Calculated properties

crystal	space group	method	longest center-to-vertex distance in the Ge coordination polyhedron [Å]
SnSi5Ge6	No. 25	PBEsol	2.610